Computed values

Compound & Space group & Theory & E$_{form}$ [eV/atom] \\
\hline
rhombohedral Y$_{2}$Hf$_{2}$N$_{3}$ & R-3m, #166 & r2SCAN meta-GGA & -1.61 \\
orthorhombic Y$_{2}$Te$_{5}$ & Cmcm, #63 & r²SCAN+rVV10 & -1.21 \\
orthorhombic K$_{2}$AuP & Cmcm, #63 & r2SCAN meta-GGA & -0.60 \\
Cs2CaH4 & I4/mmm & r2SCAN meta-GGA & -0.45 \\